Computed values

formula	symmetry	theory	result
YBiO2Br2	P4/nmm	r2SCAN+rVV10	mass per unit volume 6.61 g/cc; E_hull (compound itself excluded from the hull) 3 meV per atom; cohesive energy Ec 4.87 eV/atom
V₂NaKN₄	P4/nmm	r2SCAN+rVV10	magnetic moment per atom 0.00 μ_B/atom
MnRbFr₂O₄	P2₁/m	r2SCAN+U	magnetic moment per atom 0.00 μ_B/atom
RhThGe	I4₁md	GGA-PBEsol	mass per unit volume 10.78 g/cc; density of states at the Fermi level 0.82 per eV per atom
ZnHgMg₂Po₄	I4̄	r2SCAN+rVV10	heat of formation -0.42 eV/atom
BeCaO₂	P2₁/c	r²SCAN	mass per unit volume 3.23 g/cc; cohesive energy Ec 5.93 eV/atom
Re4CoB	I422	r²SCAN	computed bandgap 0.00 eV
CrPt4AuZn4	P4mm	GGA-PBE	magnetic moment per atom 0.00 μ_B/atom
LiFeSi2O6	Cc	r2SCAN+U	maximum local magnetic moment 3.85 Bohr magnetons; magnetization 0.00 T; energy advantage of parallel spin alignment over the best alternative arrangement -13 meV per magnetic atom
Mo₂SrO₇	C2	r²SCAN	bulk modulus K 26 GPa
NaClO₄He₄	F4̄3m	PBE0	computed bandgap 9.29 eV
SnCs₂S₃	C2/m	r2SCANh	computed bandgap 3.52 eV
NiTi₂P₂	Pmc2₁	GGA-PBEsol	heat of formation -1.14 eV/atom
ZrCoI₅F	P1	r2SCAN+U	heat of formation -1.18 eV/atom
Al₂Ru₃Ce	P3̄m1	r²SCAN	magnetic moment per atom 0.00 μ_B/atom
SrSiTeO₆	P312	HSE	computed bandgap 5.42 eV